Computed values

Crystal  Symmetry  Case  Theory  Result
GeSi3  Fmm2  +2% uniaxial strain along [100]  Tersoff (force field)  energy relative to the unstrained cell 4.541 meV/atom; uniaxial stress, positive in tension 3.314 GPa
F3Mg3N  Pm-3m, cubic  +2.4% (111) biaxial strain  GGA-PBEsol  energy relative to the unstrained cell 8.846 meV/atom; mean in-plane stress, positive in tension 5.777 GPa